| Formula | Symmetry | System | Functional | Remark | DOS at EF [states/(eV atom)] |
|---|---|---|---|---|---|
| nickel monosilicide | Pnma | P randomly substituted for Si, 12.0 defects per 100 lattice sites, i.e. 24% of the Si sublattice | r²SCAN on PBEsol geometries | - | 0.34 |
| Rh2Si | Pnma | Si randomly substituted for Rh, 6.2 defects per 100 lattice sites, i.e. 9% of the Rh sublattice | LDA on PBEsol geometries | the perfect host distorts too | 0.53 |